Simulation summary

When an O vacancy filled by one H in amorphous In-Ga-Zn oxide, In:Ga:Zn atomic ratio 2:3:1 (mean over sites) is calculated with DD-PBE0 (remark: a learned potential made the glass; not checked against measurements; some of its traps are shallow in r2SCAN, and may ionise in a larger cell), the E$_{CBM}$ - E(+/-) is -0.18 eV and the E$_C$ − ε(+1/-1) after any downhill hop in each charge state is -0.25 eV.